According to HISS, V_O in amorphous Ga-Zn-O (Ga:Zn = 2:1 at. ratio) (simulation cell of 168 atoms, sample ID 1) (remark: a learned potential made the glass; not checked against measurements) has a +2/0 transition level depth below the conduction band edge, from the global-minimum site of each charge state of 0.39 eV.
According to B3LYP-D4/C-PCM, the first transition state in the aqueous cleavage of the Si-O bond of Si(CH=CH2)(OH)2-OSiH3 (a cluster model of a low-k film or a silane's monolayer) by HF with H3O⁺ (3 further explicit waters, etchant at 1 mol/L, its parts already together, associative path; at this point: Si-F forms and H transfer) has a Si-O bond distance (bond to the leaving group) of 1.682 Å, a magnitude of the imaginary vibrational frequency of 166 cm-1, a silicon–fluorine separation along the forming bond of 2.138 Å and an angle θ between the incipient bond and the bond to the leaving group (LG) of 174 degrees.
According to scalar-relativistic MP2, an isolated pair of neutral B and As atoms (lowest electronic state found, head-on collision, by centre-of-mass energy) (remark: not checked against measurements) has a r_min(E = 1000 eV) of 0.3458 Å and a r_min(E = 3000 eV) of 0.2082 Å.
According to RPBE, the vacancy-mediated Re self-diffusion jump in Re2Al (No. 139) (jump vector (0, 0, 0.34) in fractional coordinates, jump length 3.24 Å) (remark: not checked against measurements) has an energy barrier Eb of 5.85 eV.
According to r2SCAN+rVV10, the reaction B-O + HCl → B-Cl + H-O of one molecule with one B-O bond in borophosphosilicate glass with three B and two P to 14 Si (modelled as Si28B6P4O75) (at one 1.35 Å bond picked as typical, with the attacked B bonded to 3 O, and the leaving O to 1 B and 1 Si at an angle of 142° to the bond, at the transition state) (remark: the glass is a bond-switching model; the highest of 2 saddles) has a partial-Hessian imaginary frequency (remaining host atoms fixed) of 462 cm-1, a B–O distance (attacked atom to leaving atom) of 1.54 Å, a B···Cl separation of the attacked centre and the guest molecule's Cl of 2.30 Å, a distance between the attacking molecule's chlorine and the transferring hydrogen of 1.73 Å and a distance between the leaving-group oxygen and the transferring hydrogen of 1.08 Å.
At the hybrid DFT (HSE06) level, the Os_Hf defect in monoclinic HfO2 (ground-state configuration in each charge state) (remark: not checked against measurements) shows a (+1/0) charge transition level above the VBM of 2.66 eV, a pressure coefficient of the energy separation from the VBM up to the (+1/0) level of 1 meV/GPa and a rate of change with pressure of EC − ET for the (+1/0) level of -1 meV/GPa.
According to DFT (r2SCAN), Cd-doped GaAs (F-43m, 6.25% of Ga sites substituted, 1.4×10²¹ cm⁻³) (non-SOC calculation, ordered array of neutral impurities, host at its undoped r2SCAN lattice constants) (remark: not checked against measurements) has a depth of EF below the valence-band edge for rigid undoped-host bands with the same hole count of 0.348 eV and a density of states at the Fermi energy for a rigid-band model of the pristine host with equal hole density of 6.4e+21 per eV per cm³.
At the harmonic transition-state theory on rev-vdW-DF2 level, the surface reaction C2H2(ads) → 2 CH(ads) on Rh(111) with CO preadsorbed at a coverage of 6.0 nm⁻² (1.01 nm² surface supercell) (remark: this method missed its lab check on clean surfaces' barriers) shows a log10 k_fwd (s⁻¹) at 200 °C of 5.9, a log10 k_fwd (s⁻¹) at 300 °C of 7.1, a log10 k_fwd (s⁻¹) at 400 °C of 8.0 and a log10(k_rev/s⁻¹) at 300 °C, per site at unit coverages of 3.5.
According to RPBE on rescaled r2SCAN geometries, a free-standing 1.47 nm thick (110) film of RhAl (Pm-3m) (7 atomic layers, 300 K, current along [1-10]) (remark: not checked against measurements) has a ballistic Landauer conductance per width of 6.68 G₀/nm, a ballistic conductance per unit area of 0.347 ×10¹⁵ S/m², an area-normalized ballistic conductance relative to bulk of 0.826 and a σ/σ_bulk in the constant relaxation time approximation with τ = τ_bulk of 0.777.
According to ωB97X-D3(BJ), the gas-phase oxidative addition RhCl(PF3) + H2O → RhH(OH)Cl(PF3) (remark: a species has a lower, rearranged form) has an interatomic distance of the former O–H bond in the product of 2.51 Å, a Mayer bond order of the broken O-H bond in the product of 0.02, a length of the newly formed Rh–O bond in the product of 1.91 Å, a Mayer's bond order for the new rhodium-oxygen bond in the reaction product of 0.91, a length of the newly formed Rh–H bond in the product of 1.50 Å and a Mayer's bond order for the new rhodium-hydrogen bond in the reaction product of 0.91.
According to PBEsol on r2SCAN geometries, a primary knock-on germanium atom in Ge (No. 227) (PKA coordinated by 4 Ge, 144-atom supercell, 0 K, recoil direction [-1 0.19 0], 47° from the direction to a bonded neighbor, impact parameter 1.5 Å with the Ge atom 4.5 Å ahead, single trajectory, PKA energy 20.6 eV) (remark: not checked against measurements) has an excess potential energy ΔE_pot over the pristine lattice at the trajectory's highest-energy snapshot of 14.63 eV.
According to DFT (PBEsol), the band of the symmetric C-H stretch of CH3 bonded to O (one mode per cell) at the reacting site after the step O-H* + Hf(MeCp)2Me(OMe) → O-Hf(MeCp)2(OMe)* + CH4 on α-cristobalite SiO2(101) with 4.9 single silanols per nm² (1.6 nm² cell) (remark: the product may have lower forms) has a mean bond length ⟨r⟩ of the stretching bonds of 1.105 Å.
At the rev-vdW-DF2 level, the reaction Co(iPr-amd)2(g) + 2 SiH3CH3(g) → CoSi2(s) + 2 CH3CCH(g) + 4 CH3CN(g) + 2 C2H4(g) + 9 H2(g) (iPr-amd: N,N'-diisopropylacetamidinate) (remark: this method missed its lab check, putting depositions too far uphill) shows an electronic contribution to the reaction energy of 10.45 eV, a Gibbs reaction energy at 200 °C, all gases at 1 bar each of -1.07 eV, a Gibbs reaction energy at 300 °C, all gases at 1 bar each of -3.06 eV and a Gibbs reaction energy at 400 °C, all gases at 1 bar each of -5.06 eV.
According to DFT (r2SCAN), H_i in a-In-Ga-Zn-O (In:Ga:Zn = 10:1:1) (defect charge -1, H bridging two In at 1.92 and 2.12 Å, H to nearest O 2.42 Å) (remark: a learned potential made the glass; this method's wavenumbers just missed their lab check) has a maximum harmonic vibrational wavenumber of H of 1338 cm-1 and a net charge on H by Bader partitioning of -0.50 e.
According to transition-state theory on rev-vdW-DF2//r2SCAN+rVV10, the reaction C2H3O2* → C2H3O* + O* at a full inhibitor layer of acetic acid (bound by AcOH → C2H3O2* + H*; 3.2 per nm²) on clean C54-TiSi2(001) (1.57 nm² surface unit cell) (remark: r2SCAN+rVV10 missed its lab check on layers' densities and losses; faster ways of decomposing weren't searched; no saddle was found; the product can fall back, so it assumes a further step that takes 1 s; the products may lie far above their lowest places; the slab has a lower form) has a log10 of the net rate per site in s⁻¹ at 150 °C, ignoring competing reactions of -1.4, a log10 of the net rate per site in s⁻¹ at 250 °C, ignoring competing reactions of -1.1, a log10 of the net rate per site in s⁻¹ at 350 °C, ignoring competing reactions of -0.9 and a log10 of the net rate per site in s⁻¹ at 450 °C, ignoring competing reactions of -0.8.
At the DLPNO-CCSD(T)/CBS//B3LYP-D4 plus ωB97M-V/SMD solvation with no outer waters level, the aqueous equilibrium [GeF2(OH)3]⁻ + HF ⇌ [GeF3(OH)2]⁻ + H2O (remark: not checked against measurements, and ωB97M-V/SMD's mean absolute error on binding constants is 8.1 log units) shows a log10(Keq) at T = 25 °C of 4.9.